DFT results

At the PET-OMAD-S (machine-learned potential) level, a neutral Tl antisite on the Pb site in monoclinic Tl2PbHfSe4 (thallium lead hafnium selenide) in C2/c, monoclinic (32 atoms per supercell, pure elements as reference) shows a formation energy of 0.57 eV.
According to HSE, a neutral Te vacancy (site 1 of 4) in MgCd7Se3Te5 in Cm (32-atom cell) has a theoretical largest eigenvalue gap in the neighborhood of the Fermi level of 1.740 eV and a theoretical gap between the highest occupied and lowest unoccupied levels of 1.740 eV.